Computed values

1. Ho3GeSe2(103) surface (space group No. 71): r2SCAN+rVV10 surface energy γ 0.90 J/m2
2. Mo2Y5O12(11-1) surface (space group No. 5): r2SCAN+U+rVV10 surface energy γ 1.39 J/m2
3. Pt5Ni(151) surface (space group No. 65): r2SCAN surface energy γ 1.84 J/m2
4. Mn5Al (space group P2/m), (001) surface: r2SCAN (remark: perhaps lowered by a distortion) surface energy γ 1.93 J/m2
5. BaZnVF7 (space group P21/c), (10-1) surface: r2SCAN+rVV10 surface energy γ 0.66 J/m2
6. GaZn3Zr2(0001) surface (space group No. 166): r2SCAN surface energy γ 1.59 J/m2
7. Sc5Si4(111) surface (space group No. 92): r2SCAN surface energy γ 1.53 J/m2
8. ZrBaGe3O9(10-10) surface (space group No. 188): r2SCAN (remark: may be polar) surface energy γ 1.28 J/m2
9. Al7Mg2(10-10) surface (space group No. 162): r2SCAN surface energy γ 0.86 J/m2
10. ZnSrGe(11-24) surface (space group No. 194): r2SCAN surface energy γ 0.88 J/m2
11. YPd2Ge (space group Pnma), (111) surface: r2SCAN surface energy γ 1.39 J/m2
12. SnCu4Sc(110) surface (space group No. 216): r2SCAN surface energy γ 1.14 J/m2
13. In4Te3 (space group Pnnm), (010) surface: r2SCAN+rVV10 surface energy γ 0.37 J/m2
14. In2PbS4(100) surface (space group No. 62): r2SCAN surface energy γ 0.39 J/m2
15. Ba3Ti3O12B2(21-31) surface (space group No. 189): r2SCAN surface energy γ 1.11 J/m2
16. GaY3N2(20-21) surface (space group No. 194): LDA surface energy γ 1.32 J/m2
17. Pb24O23S(001) surface (space group No. 38): r2SCAN+rVV10 surface energy γ 0.18 J/m2
18. Ag2MgSiSe4 (space group I-42m), (001) surface: r2SCAN+rVV10 (remark: may be polar) surface energy γ 1.14 J/m2
19. Fe4CoSiB2 (space group I4/mcm), (211) surface: r2SCAN surface energy γ 2.35 J/m2
20. AlCuGd(11-21) surface (space group No. 189): r2SCAN surface energy γ 1.29 J/m2
21. Ho2WO6 (space group P2/c), (100) surface: r2SCAN surface energy γ 1.30 J/m2
22. Tl3Er5(310) surface (space group No. 140): r2SCAN+rVV10 surface energy γ 1.32 J/m2
23. Hf3O3N2 (space group Cmcm), (010) surface: r2SCAN surface energy γ 1.29 J/m2
24. CuLu2CsSe4(011) surface (space group No. 63): r2SCAN surface energy γ 0.46 J/m2